First-principles data

crystal	case	method	remark	result
amorphous In-Ga-Zn oxide (In:Ga:Zn = 3:2:1)	O atom (bonded to 1 In, 1 Ga and 2 Zn; 2.22 Å from the defect) at an O vacancy (charge +2; the missing O was bonded to 1 In and 2 Ga; nearest metals Ga at 1.9 Å, Ga at 2.1 Å, In at 2.1 Å, In at 3.3 Å and Ga at 3.5 Å)	HSE06 on r²SCAN geometries	such values missed their lab check; a learned potential made the glass; includes a lasting rearrangement of the glass	¹⁷O C_Q 3.60 MHz
amorphous InGaO_x (In/Ga = 1/5)	O atom (bonded to 3 Ga at 1.84 to 2.14 Å), melt-quench model no. 3, without defects	r²SCAN with semicore states	such values missed their lab check; a learned potential made the glass; the sign means little, as η is near 1	¹⁷O C_Q 3.56 MHz
amorphous InGaO_x (In/Ga = 2/1)	O atom (bonded to 2 In and 1 Ga; 3.02 Å from the defect) at interstitial H (charge +1; as a hydroxyl; nearest metals Ga at 2.6 Å, In at 2.7 Å, In at 2.8 Å, In at 2.8 Å and Ga at 3.1 Å)	DFT-r2SCAN	such values missed their lab check; a learned potential made the glass	¹⁷O C_Q 3.09 MHz; quadrupolar asymmetry parameter η_Q 0.35
amorphous InZnO_x (In/Zn = 5/1)	O atom (bonded to 4 In; 3.52 Å from the defect) at an O vacancy holding one H (charge +1; as H on metal; the missing O was bonded to 3 In; nearest metals In at 2.1 Å, In at 2.3 Å, In at 2.4 Å, Zn at 3.1 Å and In at 3.8 Å)	LAK on r²SCAN geometries	such values missed their lab check; a learned potential made the glass	¹⁷O C_Q 2.82 MHz